Calculated properties

[DFT (r2SCAN)] amorphous InGaZnO4 (cooled at 270 K/ps), O atom (bonded to 2 In and 1 Ga; 3.13 Å from the defect) at an O vacancy (charge 0; the missing O was bonded to 2 In and 1 Ga; nearest metals Ga at 1.7 Å, In at 2.0 Å, In at 2.5 Å, Zn at 2.9 Å and In at 3.0 Å) (remark: such values missed their lab check; a learned potential made the glass): oxygen-17 quadrupolar coupling C_Q = 4.45 MHz, quadrupolar asymmetry = 0.57